Computed values

Na2ZnSe2 (Ibam) was studied in HSE, where its volume per atom equals 24.0 Å³/atom.
tetragonal Ga1 N4 P1 Zn2 (I-4) was studied in r2SCAN+rVV10, where its volume per atom equals 10.5 Å³/atom.
Within GGA-PBEsol, ScCu4Sn (F-43m) is found to have a volume per atom of 14.3 Å³/atom.
Within r²SCAN, tetragonal P1 Pd5 Sn1 (P4/mmm) is found to have a volume per atom of 15.6 Å³/atom.